Computed values

| Formula | Symmetry | Case | Theory | Remark | Result |
|---|---|---|---|---|---|
| ordered Ba0.5Sr0.5O | P4/mmm | - | r2SCAN0 | - | calculated band gap 4.57 eV |
| intermetallic V5Mo | P-3m1 | (0001) in-plane biaxial strain of +2.4% | optB88-vdW | without LO-TO splitting | highest zone-center phonon frequency 268 cm-1 |